Computed values

am-InGaZnO4, O atom (bonded to 3 Ga; to 1 In and 2 Ga without the defect; 3.19 Å from the defect) at interstitial H (charge -1; as a hydroxyl; nearest metals Zn at 2.4 Å, In at 2.6 Å, In at 2.6 Å, Zn at 2.8 Å and In at 3.2 Å) by LAK on r2SCAN geometries (remark: such values missed their lab check; a learned potential made the glass; it may ionize in a larger cell; metals trap two of the electrons, and in HSE06 such forms are almost never as stable as charge +1; includes a lasting rearrangement of the glass) => C_Q (e²qQ/h) of ¹⁷O 5.01 MHz